Co at the Rh(111)‖3C-SiC(111) coincidence interface, SiC being Si-terminated (Γ = 1/0.75 atoms/nm², 4:3 interface supercell, twisted by 30°, SiC lattice strained 0.7% and 0.7%) was studied in r²SCAN (remark: not checked against measurements; an idealized interface, with no sites tried inside the SiC), where its segregation energy from a substitutional site in bulk Rh (negative if bound) (most stable site) equals -0.10 eV. Ta at the Σ11 (113)[1-10] symmetric tilt grain boundary in fcc Rh (substituting on the most compressed Rh site, one solute atom per 0.84 nm²) was studied in r²SCAN (remark: this method missed its lab check), where its segregation energy from a substitutional site in bulk Rh (negative if bound) equals 0.04 eV. Within GGA-PBEsol, zinc at the coincidence-lattice interface of rhodium (111) with the titanium-terminated (111) face of TiN (Γ = 1/1.00 atoms/nm², 16:13 interface supercell, twisted by 13.9°, TiN lattice strained -0.4% and -0.4%) (remark: not checked against measurements; an idealized interface, with no sites tried inside the TiN) is found to have a segregation energy from a substitutional site in bulk Rh (negative if bound) (most stable site) of -0.16 eV. P segregant at the N-terminated Rh(111)/WC-type TaN(0001) coincidence interface (Γ = 1/1.00 atoms/nm², 16:13 interface supercell, twisted by 13.9°, TaN lattice strained 1.5% and 1.5%) was studied in RPBE (remark: not checked against measurements; an idealized interface, with no sites tried inside the TaN), where its segregation energy from a substitutional site in bulk Rh (negative if bound) (most stable site) equals -1.09 eV.